DFT results

NaCl-type HRb, neutral hydrogen vacancy, 32-atom cell / DFT (PBEsol) / net magnetic moment of the simulation cell (spin only): 1 μB / largest on-site spin moment: 0.014 μB
CdO4Zn3 (space group P3m1, #156), zinc-site copper (site 2 of 3), 1 in 12 / DFT (PBEsol) / net magnetic moment of the simulation cell (spin only): 1.062 μB / largest on-site spin moment: 0.555 μB
Al3AsB3P5 (space group Pmm2, #25), neutral phosphorus vacancy (site 2 of 3), 24-atom cell / optB88-vdW (remark: doubtful: the moment doesn't fit the electron count, so bands are partly filled on this k-mesh) / net magnetic moment of the simulation cell (spin only): 0.697 μB / largest on-site spin moment: 0.094 μB
wurtzite BeTe, neutral beryllium vacancy, 48-atom cell / AM05 (remark: doubtful) / net magnetic moment of the simulation cell (spin only): 0.442 μB / largest on-site spin moment: 0.042 μB
Al2LaO6Y (space group R32, #155), yttrium-site zirconium, 1 in 4 / optB88-vdW / net magnetic moment of the simulation cell (spin only): 0.997 μB / largest on-site spin moment: 0.628 μB
Hf2S3Se (space group P3m1, #156), sulfur-site arsenic (site 3 of 3), 1 in 12 / PBE+D3(BJ) (remark: doubtful) / net magnetic moment of the simulation cell (spin only): 0.215 μB / largest on-site spin moment: 0.039 μB
AlF5Ni (space group C2/m, #12), aluminum-site germanium, 1 in 4 / DFT (PBEsol) (remark: doubtful: the moment doesn't fit the electron count, so bands are partly filled on this k-mesh) / net magnetic moment of the simulation cell (spin only): 0.520 μB / largest on-site spin moment: 1.592 μB
CSn (space group P63mc, #186), carbon-site boron (site 2 of 3), 1 in 24 / DFT (r2SCAN) (remark: doubtful) / net magnetic moment of the simulation cell (spin only): 0.338 μB / largest on-site spin moment: 0.063 μB
Se3TeW2 (space group P3m1, #156), neutral selenium antisite on the tungsten site (next to 6 Se), 24-atom cell / DFT (LDA) / net magnetic moment of the simulation cell (spin only): 0.000 μB / largest on-site spin moment: 0.000 μB
TiSi2O6 (space group C2), P substituting for O (site 3 of 3), 1 in 24 / BLYP / net magnetic moment of the simulation cell (spin only): 1 μB / largest on-site spin moment: 0.358 μB
PbCl2-type Cl2Sn, tin-site gallium, 1 in 8 / r2SCAN+rVV10 / net magnetic moment of the simulation cell (spin only): 1 μB / largest on-site spin moment: 0.414 μB
w-BN (space group P63mc), S substituting for N, 1 in 18 / DFT (PBEsol) (remark: doubtful) / net magnetic moment of the simulation cell (spin only): 0.000 μB / largest on-site spin moment: 0.000 μB